Calculated properties

crystal; symmetry; theory; longitudinal wave velocity of the polycrystalline aggregate [km s⁻¹]; polycrystalline transverse sound velocity [km s⁻¹]; θD from the mean sound velocity [K]; measured
AlAs2GaInSb; Pm, no. 6; PET-OMat-S+D3(BJ) (machine-learned potential); 4.378; 2.419; 268.5; -
K2AlInTe4; I-42m; DFT (PBEsol); 2.784; 1.618; 167.8; -
In10AlGaN12; I-42m; GFN1-xTB (tight binding); 4.556; 2.342; 306.9; -
rock-salt scandium mononitride; Fm-3m, no. 225; RPBE; 9.576; 5.925; 854.7; Debye temperature 721 K